{"formula": "Be5O4S", "sg": "#160", "case": "neutral missing oxygen atom (v_O) (site 3 of 4), 40-atom cell", "xc": "DFT (PBEsol)", "mean outward relaxation of the nearest neighbours around the defect [Å]": 0.007, "maximum atomic displacement in the host lattice [Å]": 0.060}
{"formula": "C49 TiSi2", "case": "neutral boron interstitial (B_i), 30-atom cell, Si-rich", "xc": "PET-OMat-S (machine-learned potential)", "defect formation enthalpy ΔH_f [eV]": 2.02}
{"formula": "body-centered tetragonal ZnO (100) surface", "case": "5.5 Å film", "xc": "HSE06@PBE", "calculated E_g^dir [eV]": 3.266, "experiment": "bulk ZnO (wurtzite, P63mc): band gap = 3.2 eV"}
{"formula": "Zn2AlMg5", "sg": "#38", "xc": "SevenNet-l3i5 (machine-learned potential)", "formation energy [eV/atom]": -0.02}
{"formula": "CoNi4Si5", "sg": "Cmmm", "xc": "DFT (PBEsol)", "volume [Å^3/atom]": 10.9}
{"formula": "ordered Sn0.125Ge0.875", "sg": "#215", "case": "neutral missing tin atom (v_Sn), 32-atom cell, Ge-rich", "xc": "SevenNet-0 (machine-learned potential)", "defect formation enthalpy ΔH_f [eV]": 1.15}
{"formula": "ordered Mg0.5Zn0.5O", "sg": "#156", "case": "neutral zinc on the magnesium site (Zn_Mg), 36-atom cell, from the pure elements", "xc": "DFT (PBE)", "defect formation enthalpy ΔH_f [eV]": 2.40}
{"formula": "Sc7InN8", "sg": "Cmmm", "case": "neutral F interstitial, 32-atom cell, from the pure elements", "xc": "DFT (PBE)", "defect formation enthalpy ΔH_f [eV]": 1.34}